Calculated properties

Crystal & Symmetry & System & Method & Remark & Result \\
\hline
TiSn2S4Se2 & Cm & Cl_Se defect (next to 1 Sn and 2 Ti), 25% Cl & HSE06 & doubtful & net μ_spin per cell 0.000 μB; largest local magnetic moment (spin contribution) 0.000 μB \\
K3NaTe2O6 & P-3 & - & r2SCAN & - & ΔE_f -1.7 eV atom⁻¹ \\